First-principles data

ωB97M-V//ωB97X-D3(BJ) gives gaseous RuF2(OH)⁺ (triplet, cation of: difluoro(hydroxo)ruthenium) (remark: the singlet is spin-contaminated, so the true gap is probably about twice this) an E_el(S = 0) − E_el(S = 1) of 0.35 eV.
PBE0-D3(BJ)//ωB97X-D3(BJ) predicts that gaseous MoCpCl(CO) (name: carbonylchloro(cyclopentadienyl)molybdenum) (remark: the singlet is spin-contaminated, so the true gap is probably about twice this) has an E_el(S = 0) − E_el(S = 1) of 0.20 eV.
ωB97M-V//ωB97X-D3(BJ) gives gaseous RuEt⁺ (triplet, rearranged, cation of: ethylruthenium) (remark: the singlet is spin-contaminated, so the true gap is probably about twice this) an E_el(S = 0) − E_el(S = 1) of 0.37 eV.
B2GP-PLYP-D3(BJ)//ωB97X-D3(BJ) predicts that gaseous TaH (name: tantalum monohydride) (remark: the singlet is spin-contaminated, so the true gap is probably about twice this; a ground state's spin is unsure) has an E_el(S = 0) − E_el(S = 1) of 0.34 eV.
B2GP-PLYP-D3(BJ)//ωB97X-D3(BJ) gives gaseous MoF2(OH)⁻ (triplet, anion of: difluoro(hydroxo)molybdenum) (remark: the singlet is spin-contaminated, so the true gap is probably about twice this; a ground state's spin is unsure; spin-contaminated) an E_el(S = 0) − E_el(S = 1) of 0.42 eV.
PBE0-D3(BJ)//ωB97X-D3(BJ) gives gaseous VH4⁺ (triplet, rearranged, cation of: vanadium tetrahydride) (remark: the singlet is spin-contaminated, so the true gap may differ much) an E_el(S = 0) − E_el(S = 1) of 0.37 eV.
ωB97M-V//ωB97X-D3(BJ) predicts that gaseous PtO (name: platinum monoxide) (remark: the singlet is spin-contaminated, so the true gap is probably about twice this) has an E_el(S = 0) − E_el(S = 1) of 0.37 eV.
B2GP-PLYP-D3(BJ)//ωB97X-D3(BJ) predicts that gaseous PtF2 (name: platinum difluoride) (remark: the singlet is spin-contaminated, so the true gap is probably about twice this) has an E_el(S = 0) − E_el(S = 1) of 0.40 eV.
r²SCAN-D4//ωB97X-D3(BJ) gives gaseous Te(CF3)⁺ (triplet, cation of: (trifluoromethyl)tellurium) (remark: the singlet is spin-contaminated, so the true gap is probably about twice this) an E_el(S = 0) − E_el(S = 1) of 0.35 eV.
PBE0-D3(BJ)//ωB97X-D3(BJ) gives gaseous CoCl(CO)3 (name: tricarbonylchlorocobalt) (remark: a ground state's spin is unsure) an E_el(S = 0) − E_el(S = 1) of 0.47 eV.
B2GP-PLYP-D3(BJ)//ωB97X-D3(BJ) predicts that gaseous RuFCl2⁺ (triplet, cation of: dichlorofluororuthenium) (remark: the singlet is spin-contaminated, so the true gap is probably about twice this; a ground state's spin is unsure) has an E_el(S = 0) − E_el(S = 1) of 0.36 eV.
r²SCAN-D4//ωB97X-D3(BJ) gives gaseous PdBr⁺ (triplet, cation of: palladium monobromide) (remark: the singlet is spin-contaminated, so the true gap is probably about twice this) an E_el(S = 0) − E_el(S = 1) of 0.15 eV.
B2GP-PLYP-D3(BJ)//ωB97X-D3(BJ) predicts that gaseous ZrCl⁻ (triplet, anion of: zirconium monochloride) (remark: the singlet is spin-contaminated, so the true gap is probably about twice this; spin-contaminated) has an E_el(S = 0) − E_el(S = 1) of 0.30 eV.
B2GP-PLYP-D3(BJ)//ωB97X-D3(BJ) gives gaseous OsMe3⁺ (triplet, cation of: trimethylosmium) (remark: the singlet is spin-contaminated, so the true gap is probably about twice this) an E_el(S = 0) − E_el(S = 1) of 0.33 eV.
ωB97M-V//ωB97X-D3(BJ) gives gaseous SeOBr⁻ (triplet, anion of: bromooxoselenium) (remark: a ground state's spin is unsure) an E_el(S = 0) − E_el(S = 1) of 0.11 eV.
B2GP-PLYP-D3(BJ)//ωB97X-D3(BJ) predicts that gaseous PtO3 (name: platinum trioxide) (remark: the singlet is spin-contaminated, so the true gap is probably about twice this) has an E_el(S = 0) − E_el(S = 1) of 1.01 eV.